Calculated properties

amorphous Si40C44H60 (SiC:H, [H] = 42 at.%), reaction Si-H + CH3OH → Si-OCH3 + H2 of one molecule with one Si-H bond, one representative 1.49 Å bond, attacked Si coordinated by 1 H and 3 C, leaving H by 1 Si by transition-state theory on r2SCAN+rVV10 (remark: not checked against measurements; the glass is a bond-switching model; no tunnelling or back reaction) => base-10 logarithm of the ZPE-inclusive rate prefactor in s⁻¹ at 25 °C 14.5, common logarithm of the rate constant in s⁻¹ at T = 400 °C, given a molecule neighboring the bond -0.9, log₁₀ of the pseudo-first-order rate constant per bond in s⁻¹, in equilibrium with gas at 1 bar and 400 °C -14.7, base-10 logarithm of the ZPE-inclusive rate prefactor in s⁻¹ at 400 °C 13.3, common logarithm of the rate constant in s⁻¹ at T = 900 °C, given a molecule neighboring the bond 4.8, log₁₀ of the pseudo-first-order rate constant per bond in s⁻¹, in equilibrium with gas at 1 bar and 900 °C -6.7
Si28B6P4O75 glass (a borophosphosilicate with Si, B and P in the atomic proportions 14:3:2), reaction Si-O + H2S → Si-SH + H-O of one molecule with one Si-O bond, one representative site, d(Si–O) = 1.62 Å, ∠Si–O–Si = 143°, attacked Si bound to 4 O, leaving O to 2 Si by transition-state theory on r2SCAN+rVV10 (remark: not checked against measurements; the glass is a bond-switching model; rough, as the saddle's unstable mode wasn't resolved; no tunnelling or back reaction) => base-10 logarithm of the ZPE-inclusive rate prefactor in s⁻¹ at 25 °C 11.6, common logarithm of the rate constant in s⁻¹ at T = 400 °C, given a molecule neighboring the bond -1.2, log₁₀ of the pseudo-first-order rate constant per bond in s⁻¹, in equilibrium with gas at 1 bar and 400 °C -12.1, base-10 logarithm of the ZPE-inclusive rate prefactor in s⁻¹ at 400 °C 11.8, common logarithm of the rate constant in s⁻¹ at T = 900 °C, given a molecule neighboring the bond 4.4, log₁₀ of the pseudo-first-order rate constant per bond in s⁻¹, in equilibrium with gas at 1 bar and 900 °C -4.9
amorphous phase of As2Se3, reaction As-Se + H2 → As-H + H-Se of one molecule with one As-Se bond, one representative site, d(As–Se) = 2.45 Å, ∠As–Se–As = 85°, attacked As bound to 3 Se, leaving Se to 2 As by transition-state theory on r2SCAN+rVV10 (remark: not checked against measurements; a learned potential made the glass; no tunnelling or back reaction) => base-10 logarithm of the ZPE-inclusive rate prefactor in s⁻¹ at 900 °C 12.6
amorphous phase of GeSe2, reaction Ge-Se + H2O → Ge-OH + H-Se of one molecule with one Ge-Se bond, for cleavage of one 2.34 Å bond selected for a low transition-state energy, where the attacked Ge has 4 Se neighbors and the departing Se has 2 Ge neighbors, with an Ge–Se–Ge angle of 103° by transition-state theory on r2SCAN+rVV10 (remark: not checked against measurements; a learned potential made the glass; the highest of 2 saddles; rough, as the saddle's unstable mode wasn't resolved; no tunnelling or back reaction) => base-10 logarithm of the ZPE-inclusive rate prefactor in s⁻¹ at 25 °C 12.6, common logarithm of the rate constant in s⁻¹ at T = 400 °C, given a molecule neighboring the bond 9.5, log₁₀ of the pseudo-first-order rate constant per bond in s⁻¹, in equilibrium with gas at 1 bar and 400 °C 1.8, base-10 logarithm of the ZPE-inclusive rate prefactor in s⁻¹ at 400 °C 11.9, common logarithm of the rate constant in s⁻¹ at T = 900 °C, given a molecule neighboring the bond 10.3, log₁₀ of the pseudo-first-order rate constant per bond in s⁻¹, in equilibrium with gas at 1 bar and 900 °C 3.0